DFT results

crystal	space group	case	functional	remark	result
gaseous Ga2I6	-	from the crystal with space group P21/c, 2 formula units per primitive cell	rev-vdW-DF2	-	electric dipole moment 0.53 D; lowest harmonic frequency 10 1/cm; average length of the Ga–I bonds 2.605 Å
the reaction Al(N(CH3)2)2* + RuCl2(CO)3* → Al(N(CH3)2)2Cl* + RuCl(CO)3* on Al-terminated RuAl(100)	-	-	RPBE//rev-vdW-DF2	close to its periodic image, so may depend on the cell's size; a lower path, on which other bonds change too, may exist; a lower minimum lies just before the saddle	activation barrier with respect to the separately adsorbed reactants 0.46 eV
a-InGaZnO4	-	O atom (bonded to 4 In; 2.89 Å from the defect) at an O vacancy holding one H (charge +1; as H on metal; the missing O was bonded to 1 In, 1 Ga and 1 Zn; nearest metals In at 1.9 Å, Ga at 2.3 Å, Zn at 2.4 Å, In at 2.8 Å and In at 3.4 Å)	LAK on r²SCAN geometries	such values missed their lab check; a learned potential made the glass	NQCC C_Q for ¹⁷O 3.32 MHz
gas-phase dissociative electron attachment e⁻ + YCp2 → YCp⁻ + Cp	-	-	r²SCAN-D4//ωB97X-D3(BJ)	not checked against measurements	thermochemical onset at 0 K 3.54 eV
a single Ru adatom on two layers of pseudomorphic Ru on Cu(111)	-	-	PBEsol	probably depends on the cell's size; functionals disagree on its spin; the added element's arrangement is assumed	nearest-neighbor Ru distance at the saddle point of the minimum-barrier hop 2.37 Å; vertical distance above the clean surface's outermost atom at the saddle of the minimum-barrier hop 1.73 Å; q_Bader at the saddle point of the easiest hop 0.00 e; adatom local spin magnetic moment, magnitude, by Hirshfeld analysis at the saddle of the minimum-barrier hop 0.00 Bohr magnetons
Al(C2H5)2 + RhCl(PF3)2 → Al(C2H5)2Cl + Rh(PF3)2 reaction with all species adsorbed on Al/Rh-terminated RhAl(110)	-	-	r²SCAN+rVV10//rev-vdW-DF2	this method puts whole depositions too far uphill	energy change of the surface reaction, each species adsorbed on its own -0.89 eV
adsorbed Ti(CH3)Cl3 on the Si termination of C49-TiSi2(021) (indexed with a < c < b)	-	-	RPBE//rev-vdW-DF2	the same calculation in rev-vdW-DF2 missed its lab check	E_ads (negative if bound) 0.28 eV; formation energy ΔE_f with respect to solid titanium and gaseous CH4, HCl and H2 -2.55 eV
gas-phase dissociation Zn(allyl)Cl → ZnCl + allyl	-	-	B2GP-PLYP-D3(BJ)//ωB97X-D3(BJ)	not checked against measurements	D_0 2.48 eV
amorphous gallium-zinc oxide (1:1 Ga:Zn)	-	Ga atom (neighbours O at 1.82, 1.83, 1.88 and 1.91 Å; nearest metal Zn at 3.03 Å; 4.11 Å from the defect) at an O vacancy holding one H (charge 0; as H on metal; the missing O was bonded to 1 Ga and 3 Zn; nearest metals Zn at 2.0 Å, Zn at 2.0 Å, Ga at 2.0 Å, Zn at 2.1 Å and Zn at 3.6 Å)	r2SCAN	a learned potential made the glass; this form is never the stable one in HSE06	local s spin magnetization inside the PAW sphere 0.004 electrons; α minus β p-electron population in the atom's PAW sphere 0.005 electrons; local d spin magnetization in the PAW sphere 0.003 electrons
HCOOH* → HCO* + OH* on Ru(10-11)	-	-	r²SCAN+rVV10//rev-vdW-DF2	the same calculation in rev-vdW-DF2 missed its lab check	barrier height from the adsorbed reactant to the transition state 0.30 eV; E_TS − E(gas-phase reactant) -1.06 eV
Si dangling-bond defect with one Si-O and two Si-Si back bonds near the interface between the HfO2/SiO2 gate dielectric and Si(001) (model 2)	-	0.5 Å into the Si from interface 1, the upper (001) face of Si against SiO2, total charge 0, reaction: Si• + H2 → Si-H + H	r²SCAN + harmonic transition-state theory	one path at one site in one model; the released atom ends up bonded, not free; only H's modes are counted; no tunnelling; the same calculation in HSE06 missed its lab check	k_H/k_D for the forward reaction at 125 °C 4.5; k_H/k_D for the forward reaction at 400 °C 2.9; H/D KIE for the reverse step at 125 °C 4.7; H/D KIE for the reverse step at 400 °C 2.5
amorphous carbon-doped silicon oxide (SiCOH) with a methyl/Si molar ratio of unity (represented by Si22C22O33H66)	-	reaction Si-CH3 + HF → Si-F + CH4 of one molecule with one Si-CH3 bond, at one 1.85 Å bond picked for a low transition state, with the attacked Si bonded to 2 O and 2 C, and the leaving C to 3 H and 1 Si at angles of 111°, 111° and 113° to the bond, with the molecule beside it, before it reacts	r²SCAN+rVV10	the glass is a bond-switching model	Si(attacked)–C(leaving) distance 1.85 Å; Si···F separation of the attacked centre and the guest molecule's F 3.32 Å; d(F_molecule–H_transferred) 0.96 Å; distance of the transferred hydrogen atom from the leaving carbon atom 3.62 Å
zinc-blende InAs	F-43m	Se on As's site, charge +1, no free-carrier scattering	HSE06 (partly with r²SCAN force constants) + T-matrix and Boltzmann transport	the same calculation in r2SCAN missed its lab check on dopants that give free carriers; the defect's scattering is probably a little low	lattice heat conductivity for 1 × 10¹⁷ defects per cubic centimetre at 300 K 27.3 W/(m·K); phonon thermal conductivity at 300 K and a defect density of 1 × 10¹⁸ cm⁻³ 27.2 W/(m·K); phononic thermal conductivity at 300 K with 1 × 10¹⁹ defects per cubic centimetre 26.8 W/(m·K); phononic thermal conductivity at 300 K with 1 × 10²⁰ defects per cubic centimeter 23.5 W/(m·K); κ_L at 300 K with 1 × 10²¹ defects/cm³ 14.6 W/(m·K)
CO⁺ + Pt(CO)(NH3) + 2e⁻ fragmentation channel of gas-phase Pt(CO)2(NH3) under electron impact	-	-	CCSD(T)//ωB97X-D3(BJ)	not checked against measurements	thermochemical onset at 0 K 14.44 eV
host Hf-O bond close to the interface of an amorphous HfO2 film on amorphous InGaZn4O7	-	0.9 Å into the amorphous HfO2 from interface 1, total charge 0, reaction: Hf-O + H2 → Hf-H + H-O	HSE06	one path at one site in one model; an end point may not be fully relaxed; the path dips below its start; not checked against measurements	total-energy change from initial to final state -0.11 eV
S_Mo substitutional defect in the outermost plane of the stepped Mo(321) facet	-	-	rev-vdW-DF2	-	S height above the topmost atoms of the clean surface 0.03 Å; shift of S from its lattice site 0.11 Å; d_min(S–Mo) 2.54 Å; Bader charge on S -0.95 e; largest atomic displacement in the host lattice 0.12 Å